First-principles data

Compound  Space group  Case  Functional  Remark  Strain component in the direction normal to (0001) [%]
Fe4PtNi  P6/mmm  (0001) biaxial strain, ε = -2%  DFT (PBEsol)  -  0.891
MnN2Se2  P-3m1  (0001) biaxial strain, ε = -1.5%  r2SCAN+rVV10  -  0.600
HfSn2Se6  R-3  (0001) biaxial strain, ε = -1%  HSE06+D3  -  0.624
TcCuF6  R-3  (0001) biaxial strain, ε = +0.75%  r2SCAN meta-GGA  -  -0.584
hcp Cu  -  (0001) biaxial strain, ε = +3%  r2SCAN meta-GGA  -  -2.123
Hf2NbSe3Te3  P3m1  (0001) biaxial strain, ε = +1%  r2SCAN+rVV10  -  -0.526
La2VNiO6  R-3  (0001) biaxial strain, ε = +1%  r2SCAN meta-GGA  not the ground state  -0.822
HfZn3Ga3  R-3m  (0001) biaxial strain, ε = -1%  r2SCAN meta-GGA  -  0.462